{"formula": "Pca2₁ ZrO2 with 12.5% Sb on cation sites, compensated by vacancies on 3.12% of O sites", "case": "stress-free, one quasi-random Zr28Sb4O62 cell", "xc": "HSE06 on r²SCAN+rVV10 geometries", "remark": "not checked against measurements", "computed band gap (counting any defect levels) [eV]": 3.31}
{"formula": "wz-AlN with a cation-site Sc concentration of 8.33%", "case": "(0001) film at -2% biaxial strain, one quasi-random Al44Sc4N48 cell, lowest unconstrained path found for polarization reversal in 48 formula units", "xc": "HSE06 on r²SCAN+rVV10 geometries", "computed band gap (at the transition state) [eV]": 5.07}
{"formula": "polar o-HfO2 co-doped on the cation sublattice with Lu (6.25%) and Ta (6.25%)", "case": "stress-free, one quasi-random Hf28Lu2Ta2O64 cell, lowest unconstrained path found for polarization reversal in 32 formula units", "xc": "HSE06 on r²SCAN+rVV10 geometries", "computed band gap (at the transition state) [eV]": 5.33}
{"formula": "wz-Ga0.75Sc0.25N with a cation-site In concentration of 8.33%", "case": "stress-free, one quasi-random Ga32Sc12In4N48 cell", "xc": "r²SCAN+rVV10", "remark": "the same calculation in HSE06 missed its lab check", "computed band gap (counting any defect levels) [eV]": 2.53}